With r2SCAN+rVV10, we obtain for trigonal Pd3P2Se6S2 [P-3m1] an atomic volume of 25 Å3/atom.
With r2SCAN, we obtain for monoclinic ZrMo2N4 [Cc] a mean linear thermal expansion coefficient at 300 K within the full quasi-harmonic approximation (r2SCAN) of 3.8 10⁻⁶/K, a degree of cancellation of the positive thermal expansivity contribution by negative-γ phonon modes at T = 300 K (r2SCAN meta-GGA) of 0.00 % and a lattice heat conductivity over linear thermal expansivity (λ_lat/α) at 300 K with the r2SCAN functional of 5.40 MW/m.
Calculations on hexagonal Hf2Zr2Al3C6 [P6_3/mmc] with r2SCAN yield an atomic volume of 12 Å3/atom.
Calculations on rhombohedral Ba4IrPt [R-3m] with r2SCAN yield an atomic volume of 45 Å3/atom.
Calculations on monoclinic Fe2Se3S [Pc] with r2SCAN+rVV10 yield a magnetic moment of 0.0 Bohr magnetons per atom.
Calculations on orthorhombic WSi2 [C222] (temperature: 600, bands: hse06, doping: 20) with Boltzmann transport in two models of scattering (r2SCAN's bands fitted to HSE06's, with spin-orbit coupling) yield a two-signed thermopower at 600 K of 76 μV/K.
With r2SCAN, we obtain for CoZn [C2221] an elastic shear modulus of 57 GPa and a Young's modulus E of 151 GPa.
Calculations on trigonal LaMg2TaN4 [P3_121] (temperature: 300) with Boltzmann equation in r2SCAN yield a lattice thermal conductivity (κxx + κyy + κzz)/3 at 300 K (r2SCAN, BTE) of 3.00 W/mK, a κ_lat along the lowest-conductivity axis (T = 300 K, BTE, r²SCAN) of 2.87 W/mK, a κph anisotropy ratio (max/min, 300 K, r2SCAN-BTE) of 1.13, a mode-averaged phonon linewidth normalized by frequency at 300 K with the r2SCAN meta-GGA of 2.3 % and a fractional contribution of intermode tunnelling to κph at T = 300 K from the phonon Boltzmann equation in r2SCAN of 15.17 %.
With r2SCAN, we obtain for NaTa3Ir3CuSnGeSb2 [R3m] a density ρ of 11.65 g/cm^3, a formation energy with respect to competing phases of 30 meV atom⁻¹ and an atomisation energy per atom of 5.69 eV atom⁻¹.
With HSE06, we obtain for cubic LaAuSn [F-43m] (temperature: 300) a HSE06 BTE lattice thermal conductivity κL in the best-conducting direction at 300 K of 3.06 W/mK, a mean lattice contribution to the thermal conductivity at 300 K with all elements monoisotopic (Boltzmann equation, HSE06) of 3.08 W/mK, a HSE06 four-phonon scattering fraction for heat-carrying modes at 300 K of 10 %, a phonon mean free path at 50% cumulative lattice thermal conductivity at 300 K (BTE, HSE06) of 78.1 nm, an a-axis lattice thermal conductivity at 300 K (BTE, HSE06) of 3.06 W/mK and a HSE06-BTE κl ∥ b at 300 K of 3.06 W/mK.
With Boltzmann equation in PET-MAD, on a structure that the potential relaxed and DFT didn't, we obtain for orthorhombic TlAuS [Pmma] (temperature: 300) a directionally averaged lattice contribution to the thermal conductivity at 300 K (MLFF + BTE) of 0.55 W/mK, a largest eigenvalue of the κl tensor at 300 K (MLIP + BTE) of 0.80 W/mK, a MLIP-BTE phonon thermal conductivity at 300 K, minimised over all directions of 0.38 W/mK, a ratio of maximum to minimum directional lattice thermal conductivity at 300 K from the Boltzmann transport equation with a machine learning interatomic potential of 2.12, a Tr(κL)/3 of the isotope-pure crystal at 300 K from the phonon Boltzmann equation with an ML interatomic potential of 0.55 W/mK and an average fractional linewidth Γ/ω at T = 300 K from the phonon BTE with an ML potential of 7.97 %.
With DD-RSH-CAM with spin-orbit coupling, we obtain for monoclinic LiCaCuSiS4 [P2_1/c] a computed bandgap difference (lowest direct − fundamental, DD-RSH-CAM) of 0.09 eV.
Calculations on triclinic Ti2Po3O10 [P-1] with HSE06 (remark: without LO-TO splitting) yield a top zone-centre optical mode of 784 cm^-1.
Calculations on CaC7 [Cmmm] with PBEsol yield a density ρ of 2.46 g/cm^3, a formation energy with respect to competing phases of 11 meV atom⁻¹ and a density of states at the Fermi energy of 0.24 per eV per atom.
Calculations on Li5MgHf18N24 [Cmmm] with r2SCAN yield a density ρ of 11.19 g/cm^3, a formation energy with respect to competing phases of 7 meV atom⁻¹, an atomisation energy per atom of 6.80 eV atom⁻¹ and a density of states at the Fermi energy of 0.14 per eV per atom.
With r2SCAN+rVV10, we obtain for triclinic Na3Se4 [P1] an atomic volume of 25 Å3/atom.
With r2SCAN+rVV10, we obtain for Mn5Si3-type Y5Si3 a magnetic moment of 0.0 Bohr magnetons per atom.
Calculations on orthorhombic SiC [Pnnm] (carriers: holes, per-atom: 0.05) with r2SCAN yield a SC transition temperature (r2SCAN, hole-doped, 0.05 h⁺/atom) of 0.0 K, a superconducting critical temperature Tc at a hole doping of 0.05 per atom (anisotropic theory, r2SCAN) of 0.0 K, an e-ph coupling parameter for 0.05 doped holes per atom using the r²SCAN functional of 0.26 and a r2SCAN ωln for hole doping of 0.05 per atom of 54.2 meV. In experiments on SiC (phase not stated, 6-layer polytype), the superconducting temperature is 1.45 K (polycrystal, 1.9e+21 carriers per cm³, heavily boron-doped, p-type; mixed 3C and 6H sample with unreacted Si, resistivity and ac susceptibility).
With phonons alone in PBEsol, with the spins held in order, at 300 K, we obtain for tetragonal Mn2As [P4/nmm] (remark: relaxed again to an a axis 7% shorter than its try's) an electronic mean free path ℓ (300 K, phonon scattering only) of 2.2 nm and a phonon contribution to the electrical resistivity at 300 K of 169.01 uOhm cm.
With r2SCAN, we obtain for trigonal Ba3SrSi8 [P-3m1] a density ρ of 3.99 g/cm^3, a formation energy with respect to competing phases of 30 meV atom⁻¹, an atomisation energy per atom of 4.19 eV atom⁻¹ and a density of states at the Fermi energy of 0.22 per eV per atom.
Calculations on B2 VRu [Pm-3m] with PBEsol yield a bulk elastic modulus of 277 GPa.
With r2SCAN, we obtain for monoclinic Sn2OIF [P2_1/c] a formation energy of -1.4 eV atom⁻¹.
With r2SCAN, we obtain for trigonal NaIn2S3 [P-3m1] an elastic shear modulus of 31 GPa and a Young's modulus E of 78 GPa.
Calculations on orthorhombic Ti2GeSi3 (1 3 0) [C222_1] with r2SCAN yield a surface energy γ of 1.7 J/m².
With MPB, on r2SCAN with the gap of HSE06, we obtain for tetragonal MgHfTeO6 [P4_2nm] a shortest anomalous-dispersion wavelength λ_min of a waveguide of 571 nm.
Calculations on tetragonal TiTaB2 [I4_1md] with r2SCAN yield a magnetic moment of 0.0 Bohr magnetons per atom.
With r2SCAN, we obtain for CuZnS2 [R3m] a magnetic moment of 0.0 Bohr magnetons per atom.
Calculations on orthorhombic NaPt3O6 [Cmmm] with PBEsol yield a formation energy of -0.8 eV atom⁻¹.
Calculations on hexagonal TiTa3Al3 [P-6m2] with r2SCAN yield a mean linear thermal expansion coefficient at 300 K within the full quasi-harmonic approximation (r2SCAN) of 7.9 10⁻⁶/K and a degree of cancellation of the positive thermal expansivity contribution by negative-γ phonon modes at T = 300 K (r2SCAN meta-GGA) of 0.00 %.
With r2SCAN+U, we obtain for hexagonal Zn2Mo3O8 [P6_3mc] a density ρ of 6.35 g/cm^3 and a formation energy with respect to competing phases of 94 meV atom⁻¹.
With r2SCAN, we obtain for HoCo2B2 [I4/mmm] a phonon-limited resistivity at 300 K along the most conductive direction (r2SCAN) of 9.23 uOhm cm, a resistivity ratio of the least conductive to the most conductive direction at the r2SCAN level of 1.58, a ρph(77 K) from Ziman's formula with r2SCAN of 1.27 uOhm cm, a temperature coefficient of resistivity (TCR) due to electron-phonon scattering at 300 K of 0.433 % per K, an electron transport lifetime τtr at 300 K (Drude model, r2SCAN) of 19.9 fs and a Drude plasma frequency calculated with r2SCAN of 4.48 eV.
With r2SCAN, we obtain for cubic Zr3Ti2NbO [Fd-3m] an atomic volume of 17 Å3/atom.